Within r2SCAN+rVV10//rev-vdW-DF2, Ru(CH3C(O)CHC(CH2)O)(acac)2 adsorbed on Al/Ru-terminated RuAl(110) (acac: acetylacetonate) (remark: the same calculation in rev-vdW-DF2 missed its lab check; the slab's lower magnetic state isn't used) is found to have an energy of formation from Ru(s), CH4(g), H2O(g) and H2(g) of 14.66 eV.
SiH3SiH2SiH2 on Co/Si-terminated CoSi(100) with preadsorbed acac (2.6 nm⁻²) (1.56 nm² cell, acac: acetylacetonate) was studied in rev-vdW-DF2 (remark: this method missed its lab check on clean surfaces), where its reaction energy of formation from gaseous SiH4 and gaseous H2 equals -1.15 eV.
the germanium interstitial (Ge_i) in the vicinity of the interface between HfO2/SiO2 and Si0.75Ge0.25(001) coherently strained to silicon (0.9 Å into the Si0.75Ge0.25 from interface 4, the lower (001) face of Si0.75Ge0.25 against SiO2, bonded to 3 O at charge +2, bonded to 2 Si at charge -1, Fermi level at the VBM of Si0.75Ge0.25, against Ge) was studied in HSE (remark: one site in one model; its depth differs with its charge; not checked against measurements), where its E_f (q = +2) equals 2.45 eV.
Within r²SCAN, Si on C's site near the interface of nitrided SiO2 on the polar faces of 4H-SiC (0.7 Å into the 4H-SiC from interface 1, the Si face, (0001), of 4H-SiC against nitrided SiO2, at a site bonded to 4 Si, Fermi level at the VBM of 4H-SiC, against Si and graphite) (remark: one site in one model; includes a wider rearrangement of the stack; not checked against measurements) is found to have an E_f (q = +2) of 2.43 eV, an E_f (q = +1) of 2.02 eV and an E_f (q = 0) of 3.02 eV.
Within optB88-vdW//rev-vdW-DF2, SiH2Cl adsorbed on Si-terminated Mo3Si(110) precovered with 17.7 F per nm² (1.35 nm² cell) (remark: the same calculation in rev-vdW-DF2 missed its lab check on clean surfaces; the surface itself rearranges) is found to have a formation energy referenced to gas-phase SiH4, HCl and H2 of 0.38 eV and a ΔΔE_ads vs. clean surface (positive = weaker binding) of 2.31 eV.
Within r²SCAN, V_O near an interface of HfO2/SiO2/Si(110) (1.9 Å into the amorphous SiO2 from interface 1, the upper (110) face of Si against SiO2, at a site bonded to 2 Si, Fermi level at the VBM of Si, against O2 molecules) (remark: one site in one model; a nearby site is lower; a lower state of another sort isn't counted; not checked against measurements) is found to have an E_f (q = +1) of 6.02 eV.
Within HSE, O vacancy in the vicinity of the a-SiO2/a-ZrO2 interface (4.7 Å into the amorphous ZrO2 from interface 2, at a site bonded to 2 Zr, Fermi level at the VBM of amorphous ZrO2, against O2 molecules) (remark: one site in one model; not checked against measurements) is found to have an E_f (q = +1) of 2.10 eV and an E_f (q = 0) of 6.39 eV.
Within optB88-vdW//rev-vdW-DF2, OOH on C2H5-precovered Ru(0001) (5.9 C2H5/nm²) (1.02 nm² cell) (remark: the same calculation in rev-vdW-DF2 missed its lab check on clean surfaces; an adsorbed state may be short-lived) is found to have a reaction energy of formation from gaseous H2O and gaseous H2 of 3.18 eV.
interstitial Si atom in the vicinity of the SiO2/Si3N4 interface (6.6 Å into the amorphous Si3N4 from interface 2, bonded to 4 N at charge +4, bonded to 1 H + 2 N + 1 Si at charge -2, Fermi level at the VBM of amorphous Si3N4, against Si) was studied in r²SCAN (remark: one site in one model; includes a wider rearrangement of the stack; the defect moves or rebonds away from this site; not converged with the cell's size; its depth differs with its charge; not checked against measurements), where its E_f (q = -2) equals 5.21 eV.
Ge on Si's site near the interface of SiO2 on Si0.75Ge0.25(001) strained to Si (5.5 Å into the amorphous SiO2 from interface 2, at a site bonded to 4 O, Fermi level at the VBM of Si0.75Ge0.25, against Ge and Si) was studied in HISS (remark: one site in one model; not checked against measurements), where its E_f (q = 0) equals 3.92 eV.
interstitial Cl in amorphous In-Ga oxide (In:Ga = 1:1) (at a site where it rests at charge -1 as a chloride ion, with Cl bonded to In at 2.46 Å, In at 2.66 Å, Fermi level at the conduction band minimum, against ½Cl2) was studied in HSE06 (relaxed in HSE06) (remark: a learned potential made the glass; not checked against measurements; one site in one model), where its E_f (q = -1) equals 0.01 eV.
Ni(CH2CHCH2)Cp adsorbed on Ni/Si-terminated NiSi(111) precovered with 7.8 Ni per nm² (1.16 nm² cell) was studied in rev-vdW-DF2 (remark: this method missed its lab check on clean surfaces), where its formation energy referenced to the Ni(allyl)Cp molecule in the gas phase equals -3.68 eV.
cyclo[CH(O)CHCHCHCHCH](ads) on W(110) was studied in optB88-vdW//rev-vdW-DF2 (remark: the same calculation in rev-vdW-DF2 missed its lab check), where its formation energy referenced to gas-phase H2O, CH4 and H2 equals 3.93 eV.
atomic H adsorbed on Al-terminated θ-CuAl2(001) precovered with 16.4 H per nm² (1.83 nm² cell) was studied in RPBE//rev-vdW-DF2 (remark: the same calculation in rev-vdW-DF2 missed its lab check on clean surfaces; the surface itself rearranges; may include a further rebuilding of the surface), where its energy of formation from H2(g) equals 0.08 eV.
Within rev-vdW-DF2, atomic H adsorbed on Si-terminated IrSi(011) (axes b < a < c) precovered with 8.9 CH3 per nm² (1.57 nm² cell) (remark: this method missed its lab check on clean surfaces; the layer has a lower arrangement that the search missed) is found to have an energy of formation from H2(g) of -0.62 eV and a ΔΔE_ads vs. clean surface (positive = weaker binding) of -0.26 eV.
SiH2Cl adsorbed on the silicon-terminated (112) face of tetragonal WSi2 already covered with 12.1 fluorine atoms per square nanometer (1.24 nm² cell) was studied in r2SCAN+rVV10//rev-vdW-DF2 (remark: the same calculation in rev-vdW-DF2 missed its lab check on clean surfaces; the surface itself rearranges; the layer rearranges into a higher form than its reference, and a lower one may exist; the layer has a lower arrangement that the search missed; the search may have missed a lower arrangement of the layer; may include a further rebuilding of the surface), where its formation energy referenced to gas-phase SiH4, HCl and H2 equals -1.14 eV and its ΔΔE_ads vs. clean surface (positive = weaker binding) equals 0.66 eV.
Within HISS, N_O near the a-HfO2/a-In3GaZn2O8 interface (2.6 Å into the amorphous In3GaZn2O8 from interface 1, at a site bonded to 3 In + 1 Zn, Fermi level at the VBM of amorphous In3GaZn2O8, against N2 molecules and O2 molecules) (remark: one site in one model; includes a wider rearrangement of the stack; not checked against measurements) is found to have an E_f (q = +2) of 0.88 eV and an E_f (q = +1) of 2.86 eV.
Within DD-PBE0, oxygen vacancy in amorphous SnO2 (mean over sites, Fermi level at the conduction band minimum, against ½O2) (remark: a learned potential made the glass; not checked against measurements) is found to have an E_f (q = +2) of 2.28 eV.
Within r²SCAN, Hf_Zn near the a-HfO2/a-InGaZn4O7 interface (1.5 Å into the amorphous InGaZn4O7 from interface 1, at a site bonded to 4 O, Fermi level at the VBM of amorphous InGaZn4O7, against hcp Hf and hcp Zn) (remark: one site in one model; includes a wider rearrangement of the stack; not converged with the cell's size; not checked against measurements) is found to have an E_f (q = +2) of -8.80 eV.
Within r2SCAN+rVV10//rev-vdW-DF2, atomic P adsorbed on Al/Cu-terminated η2-CuAl(001) (axes b < c < a) (remark: the same calculation in rev-vdW-DF2 missed its lab check) is found to have a reaction energy of formation from gaseous PH3 and gaseous H2 of -1.37 eV.
Sc(cyclo[C(CH2)CHCHCHCH])(MeCp)2 adsorbed on Sc/Si-terminated ScSi(010) (axes c < a < b) was studied in optB88-vdW//rev-vdW-DF2 (remark: the same calculation in rev-vdW-DF2 missed its lab check; an adsorbate's ring lies on the surface, and has nearly left its metal), where its E_f [reference phases: Sc(s), CH4(g), H2(g)] equals 13.17 eV.
CH3C adsorbed on Rh(100) was studied in rev-vdW-DF2 (remark: this method missed its lab check), where its reaction energy of formation from gaseous CH4 and gaseous H2 equals 0.75 eV.
SiH3SiH2SiH2 adsorbed on the Si-terminated NbSi2(10-12) surface pre-covered by 9.1 Cl nm⁻² (1.53 nm² cell) was studied in rev-vdW-DF2 (remark: this method missed its lab check on clean surfaces; the surface itself rearranges; the layer rearranges into a higher form than its reference, and a lower one may exist; the layer has a lower arrangement that the search missed; the search may have missed a lower arrangement of the layer; may include a further rebuilding of the surface), where its reaction energy of formation from gaseous SiH4 and gaseous H2 equals -0.84 eV.
Fe_Ga near the a-Al2O3/a-InGa3Zn2O8 interface (0.4 Å into the amorphous InGa3Zn2O8 from interface 1, at a site bonded to 4 O, Fermi level at the VBM of amorphous InGa3Zn2O8, against bcc Fe and α-Ga) was studied in HISS (remark: one site in one model; includes a wider rearrangement of the stack; not converged with the cell's size; an unsure charge correction; a hybrid's energy for a metal is a doubtful reference; not checked against measurements), where its E_f (q = +3) equals -4.08 eV, its E_f (q = +2) equals -3.09 eV and its E_f (q = +1) equals -1.84 eV.
interstitial H near the interface of HfO2 on GaN(0001) (1.3 Å into the amorphous HfO2 from interface 1, the Ga face, (0001), of GaN against HfO2, bonded to 1 O at charge +1, bonded to 2 Hf at charge -1, Fermi level at the VBM of GaN, against H2 molecules) was studied in HISS (remark: one site in one model; the H stays a proton, with its electrons on the stack's own atoms; not checked against measurements), where its E_f (q = 0) equals 1.23 eV.
Within r2SCAN+rVV10//rev-vdW-DF2, TaI adsorbed on Si-terminated TaSi2(10-12) precovered with 15.7 Si per nm² (1.53 nm² cell) (remark: the same calculation in rev-vdW-DF2 missed its lab check on clean surfaces; the surface itself rearranges; the layer rearranges into a lower form than its reference; the layer is metastable) is found to have an E_f [reference phases: Ta(s), HI(g), H2(g)] of -2.32 eV and a ΔΔE_ads vs. clean surface (positive = weaker binding) of -0.38 eV.
Within HISS, Hf on Si's site near the interface of monoclinic HfO2(001) on amorphous SiO2 (1.6 Å into the amorphous SiO2 from interface 2, at a site bonded to 4 O, Fermi level at the VBM of monoclinic HfO2, against hcp Hf and Si) (remark: one site in one model; a hybrid's energy for a metal is a doubtful reference; not checked against measurements) is found to have an E_f (q = 0) of 0.07 eV.
Within HISS, interstitial hydrogen near the HfO2/Ge(001) heterointerface (0.2 Å into the amorphous HfO2 from interface 1, the upper (001) face of Ge against HfO2, bonded to 1 O at charge +1, bonded to 1 O at charge -1, Fermi level at the VBM of Ge, against H2 molecules) (remark: one site in one model; includes a wider rearrangement of the stack; its depth differs with its charge; not checked against measurements) is found to have an E_f (q = +1) of -1.37 eV.
CHOH on CH2CHCHCH2-precovered Mo(110) (1.8 CH2CHCHCH2/nm²) (1.12 nm² cell) was studied in rev-vdW-DF2 (remark: this method missed its lab check on clean surfaces; the layer has a lower arrangement that the search missed), where its formation energy referenced to gas-phase CH4, H2O and H2 equals 1.05 eV.
Within r²SCAN, interstitial O near the interface of Al2O3 on GaN(0001) (3.2 Å into the GaN from interface 1, the Ga face, (0001), of GaN against Al2O3, bonded to 4 Ga at charge +2, bonded to 2 Ga + 1 N at charge 0, Fermi level at the VBM of GaN, against O2 molecules) (remark: one site in one model; not checked against measurements) is found to have an E_f (q = 0) of 1.37 eV.
Within HISS, Co on Si's site near the interface of pseudomorphic Si0.75Ge0.25 on Si(001) (2.1 Å into the Si0.75Ge0.25 from interface 1, at a site bonded to 4 Si, Fermi level at the VBM of Si0.75Ge0.25, against hcp Co and Si) (remark: one site in one model; not converged with the cell's size; a hybrid's energy for a metal is a doubtful reference; not checked against measurements) is found to have an E_f (q = +1) of 2.56 eV.
the N_O defect near the Al2O3-on-Al0.25Ga0.75N(0001) interface (1.0 Å into the amorphous Al2O3 from interface 1, the Ga face, (0001), of Al0.25Ga0.75N against Al2O3, at a site bonded to 2 Al + 1 Ga, Fermi level at the VBM of Al0.25Ga0.75N, against N2 molecules and O2 molecules) was studied in r²SCAN (remark: one site in one model; includes a wider rearrangement of the stack; not converged with the cell's size; not checked against measurements), where its E_f (q = +4) equals 3.84 eV and its E_f (q = +2) equals 3.67 eV.